Compound & Space group & Case & Functional & DOS near E$_F$ (about ±0.4 eV) [states/eV per atom] \\
\hline
BaNbNiAs$_2$ & #119 & $\mathrm{Ni_{i}}^{0}$, 25-atom cell & DFT-PBEsol & 0.544 \\